Computed values

Calculations on the etch step (*CH2)2(*O)SiF + HF(g) → (*CH2)(*O)SiF2 + *CH3 (HF breaking the Si-C back bond; CH2 in place of two of the site's O neighbours) on α-cristobalite SiO2(101) with a single-silanol density of 4.9 × 10^14 cm⁻² (lateral cell area of 1.63 nm²) with transition-state theory on ωB97M-V//r²SCAN+rVV10 with a CCSD(T) cluster correction (remark: r2SCAN+rVV10 missed its lab check on barriers) yield a log10 of the reaction rate per free site (s⁻¹) from the gas at 1 Torr and 25 °C of -27.8, a log10 of the reaction rate per free site (s⁻¹) from the gas at 1 Torr and 250 °C of -14.8, a log10 of the reaction rate per free site (s⁻¹) from the gas at 1 Torr and 600 °C of -7.9, a log10 of the first-order rate constant in s⁻¹ for reaction of the adsorbed reactant at 25 °C of -27.5, a log10 of the first-order rate constant in s⁻¹ for reaction of the adsorbed reactant at 250 °C of -10.5 and a log10 of the first-order rate constant in s⁻¹ for reaction of the adsorbed reactant at 600 °C of -1.4. Calculations on the reaction SiCl2(g) + H* → SiHCl2* (insertion in a surface bond) at a surface Si atom on (110) face of silicon capped with hydrogen atoms (1.25 nm² slab cell) with transition-state theory on ωB97M-V//r²SCAN+rVV10 (remark: not checked against measurements) yield a log10 of the reaction rate per free site in s⁻¹ from the gas at 1 Torr and 400 °C of -2.3, a log10 of the reaction rate per free site in s⁻¹ from the gas at 1 Torr and 600 °C of -1.4, a log10 of the reaction rate per free site in s⁻¹ from the gas at 1 Torr and 800 °C of -0.8, a log10 of the reaction rate per free site in s⁻¹ from the gas at 1 Torr and 1000 °C of -0.3, a log₁₀ of the first-order rate constant for reaction from the adsorbed state, in s⁻¹, at 400 °C of 6.3 and a log₁₀ of the first-order rate constant for reaction from the adsorbed state, in s⁻¹, at 600 °C of 7.7.